Formula  System  Theory  Remark  Mean energy over all O sites, relative to the most stable form found (charge +2, each only locally relaxed) [eV]  Standard deviation of the energy over all O sites (charge +2, each only locally relaxed) [eV]
missing oxygen atom in the amorphous InGaZnO4 network  independent structural model 2 with 168 atoms  r2SCAN  a learned potential made the glass; not checked against measurements  1.67  0.73